Within DFT-r2SCAN, the (02-21) surface of Ni3Ge2 (R-3m) (no spin) is found to have an E_surf of 1.49 J/m2.

Within DFT-r2SCAN, CeVO4 (P21/c) (remark: the magnetic order is undecided) is found to have a maximum atomic magnetic moment μ_max of 0.53 Bohr magnetons, a net magnetization of 0.16 T and a magnetic energy difference ΔE = E_other − E_FM (lowest-energy other order) of 1 meV per magnetic atom.

As1 Mg6 (P2_1/m, #11) was studied in DFT-r2SCAN, where its volume per atom equals 22.6 Å^3/atom.

Co2 Ti1 Zn1 (Fm-3m, #225) was studied in DFT-r2SCAN, where its G equals 86 GPa and its E equals 215 GPa.

Fe2SBr2 (P21/m) was studied in r2SCAN+rVV10, where its maximum atomic magnetic moment μ_max equals 3.53 Bohr magnetons, its net magnetization equals 0.00 T and its magnetic energy difference ΔE = E_other − E_FM (lowest-energy other order) equals -165 meV per magnetic atom.

Within r2SCAN+U+rVV10, NiSc2SbO6 (R-3) is found to have a magnetic moment per atom of 0.00 μB/atom.

In2 Sb1 Te2 (P-3m1, #164) was studied in r2SCAN+rVV10, where its volume per atom equals 34.9 Å^3/atom.

Within DFT-r2SCAN, As1 Co1 Li1 (P4/nmm, #129) is found to have a maximum atomic magnetic moment μ_max of 0.84 Bohr magnetons, a net magnetization of 0.00 T, a modulus of the electron spin polarization P(E_F) of 0.00 % and a magnetic energy difference ΔE = E_other − E_FM (lowest-energy other order) of -16 meV per magnetic atom.